Simulation summary

MgCoO2 in P4/m, #83 was studied in r2SCAN+U, where its ρ_calc equals 5.04 g/cm³ and its signed distance to the hull of all other phases (positive above) equals 3 meV atom⁻¹.

The (100) surface of Cs3SbSe3 in P213 was studied in r2SCAN+rVV10, where its valence band maximum below the vacuum level equals 3.84 eV.

Experiment gives ZnP2 (P41212) a formation enthalpy of -101.7 kJ/mol, or -0.3513 eV/atom (tetragonal, 298 K). Within r2SCAN+rVV10, ZnP2 in P41212, #92 is found to have an E_f of -0.31 eV/atom.

Within the study of a defect (r2SCAN, against HSE06's band edges), a H interstitial defect (H_i) in InAlO3 in R3c, #161 is found to have a defect formation energy at mid-gap under the most favorable growth conditions of 0.59 eV.

A (0001) slab of Mo2Ga2C in P63/mmc, #194 (slab: large) was studied in RPBE, where its E_ads(C) from RPBE equals 2.39 eV, its E_ads(O) from RPBE equals -0.39 eV and its difference in energy of adsorption (C minus O) at the GGA-RPBE level equals 2.78 eV.

Li3MgCd2Te3Br3 in Pmn21, #31 was studied in r2SCAN meta-GGA, where its volume equals 30.6 Å³ per atom.

LiTaN2 in R-3m was studied in r2SCAN meta-GGA, where its ρ_calc equals 8.61 g/cm³ and its crystal binding energy relative to isolated atoms equals 6.01 eV/atom.

Within r2SCAN meta-GGA, NiZn2 in P-62m, #189 is found to have a volume of 12.4 Å³ per atom.

TaMnGe in P-62m, #189 was studied in r2SCAN meta-GGA, where its E_f equals -0.34 eV/atom.

CeTh7O16 in C2/m, #12 was studied in DD-r2SCANH with spin-orbit coupling, where its calculated electronic band gap equals 3.93 eV.

Within HSE06 hybrid DFT, La17GdCu6O36 in C2/m is found to have a calculated electronic band gap of 2.35 eV.

Within r2SCAN meta-GGA, Gd6CmO12 in R-3, #148 (remark: the magnetic order is undecided) is found to have a largest local moment of 6.83 μ_B, a volume magnetization μ0M of 0.00 T and an energy of the lowest non-ferromagnetic order relative to the ferromagnetic state of -1 meV per magnetic atom.

A (02-21) slab of Ti3Mo2Ru2 in R-3m, #166 was studied in r2SCAN meta-GGA, where its surface energy γ equals 3.01 J m-2.

The (001) surface of Ge34Sb5 in P-1 was studied in RPBE (remark: relaxed again to a volume 9% larger than its try's), where its E_ads(H) from RPBE equals -0.28 eV, its E_ads of OH (RPBE) equals -0.30 eV and its RPBE adsorption energy of H relative to that of OH equals 0.02 eV.

Sc2Hf14Ga5C10Br in P63/mmc was studied in r2SCAN meta-GGA, where its G equals 114 GPa and its modulus of elasticity equals 276 GPa.

K3TaTe4 in I-43m, #217 was studied in HSE06 hybrid DFT, where its calculated smallest direct band-gap energy Eg,dir equals 1.86 eV and its calculated fundamental gap including spin–orbit effects equals 1.69 eV.